DFT results

Task: estimate the PBEsol on r²SCAN+rVV10 geometries result for La-for-Ba substitution at the (100) 180° domain wall of tetragonal BaTiO3 (with a and b clamped to SrTiO3, charge +1, defect at (0, 0, 0) of the non-polar parent's cell, one defect per 65 Å² of wall, wall moving held flat) (remark: not checked against measurements).
Answer: activation energy for motion of an equal area of pristine domain wall 0.307 eV

Q: What does PBEsol on r²SCAN+rVV10 geometries give for O-for-N substitution at the (10-10) 180° domain wall of wurtzite-structure AlN (the zigzag inversion boundary IDB*, at +4% biaxial strain across the polar axis, charge +1, one defect per 94 Å² of wall, wall moving held flat) (remark: not checked against measurements)?
A: The activation energy for motion of an equal area of pristine domain wall is 1.765 eV.

Task: estimate the r²SCAN+rVV10 result for a vacancy of oxygen at the 180-degree domain wall on (100) in polar orthorhombic (Pca21) HfO2 (with the tetragonal pattern kept and the polar layers in register, charge +2, defect at (0.25, 0.75, 0.25) of the non-polar parent's cell, 3-fold O site, one defect per 51 Å² of wall, wall moving with oxygen staying in its cation tetrahedron) (remark: not checked against measurements; depends on the cell's width).
Answer: activation energy for motion of an equal area of pristine domain wall 0.308 eV

Q: What does HSE06 on r²SCAN+rVV10 geometries give for polar orthorhombic Pca2₁ HfO2 with La on an Hf site paired with a vacant O site at the 180° domain wall on (100) (with the tetragonal pattern kept and the polar layers in register, charge +1, defect at (0, 0, 0) and (0.25, -0.25, -0.25) of the non-polar parent's cell, 3-fold O site, one defect per 51 Å² of wall, wall moving with oxygen staying in its cation tetrahedron) (remark: not checked against measurements; depends on the cell's width)?
A: The activation energy for motion of an equal area of pristine domain wall is 0.337 eV.